DFT results

Task: estimate the r2SCAN meta-GGA result for Ba3AsN (Pm-3m, no. 221).
Answer: net magnetization 0.00 Bohr magnetons per atom

Task: estimate the r2SCAN meta-GGA result for C40 TaSi2 (P6422, no. 181).
Answer: net magnetization 0.00 Bohr magnetons per atom

Task: estimate the r2SCAN meta-GGA result for NdEuMn4Ge4 (neodymium europium manganese germanide) (P4/mmm, no. 123) (remark: 4f moments left out; the magnetic order is undecided).
Answer: net magnetization 0.68 Bohr magnetons per atom

Task: estimate the r2SCAN+rVV10 result for Si3Te2S (P-3m1, no. 164).
Answer: net magnetization 0.00 Bohr magnetons per atom

Q: What does r2SCAN meta-GGA give for Sr2Pd3 intermetallic (Cmce, no. 64)?
A: The net magnetization is 0.00 Bohr magnetons per atom.

Q: What does r2SCAN+U+rVV10 give for CaCuF4 (calcium copper fluoride) (I4/mcm, no. 140)?
A: The net magnetization is 0.00 Bohr magnetons per atom.

Task: estimate the r2SCAN meta-GGA result for MgBeSi2Sb4 (I-4, no. 82).
Answer: net magnetization 0.00 Bohr magnetons per atom

Task: estimate the r2SCAN meta-GGA result for Fe3Cd2 intermetallic (R-3m, no. 166).
Answer: net magnetization 0.00 Bohr magnetons per atom

Task: estimate the r2SCAN meta-GGA result for Sr5Ti5O13 (P4/m) (remark: the magnetic order is undecided).
Answer: net magnetization 0.17 Bohr magnetons per atom

Task: estimate the r2SCAN meta-GGA result for CsTlSe2 (cesium thallium selenide) (I4/mcm, no. 140).
Answer: net magnetization 0.00 Bohr magnetons per atom

Q: What does HSE06 hybrid DFT give for Ba3In2O6 (barium indium oxide) (I4/mmm, no. 139)?
A: The net magnetization is 0.00 Bohr magnetons per atom.

Q: What does r2SCAN meta-GGA give for LiCaLaH6 (lithium calcium lanthanum hydride) (P3, no. 143)?
A: The net magnetization is 0.00 Bohr magnetons per atom.

Q: What does r2SCAN+rVV10 give for AgBi2F12 (silver bismuth fluoride) (P-1, no. 2) (remark: the magnetic order is undecided)?
A: The net magnetization is 0.07 Bohr magnetons per atom.

Task: estimate the r2SCAN meta-GGA result for TbCr4Al8 intermetallic (I4/mmm, no. 139) (remark: 4f moments left out).
Answer: net magnetization 0.00 Bohr magnetons per atom

Task: estimate the r2SCAN meta-GGA result for Mn3Co2 intermetallic (P4132, no. 213).
Answer: net magnetization 2.12 Bohr magnetons per atom

Task: estimate the HSE06 hybrid DFT result for Ga3AlO6 (P-1).
Answer: net magnetization 0.00 Bohr magnetons per atom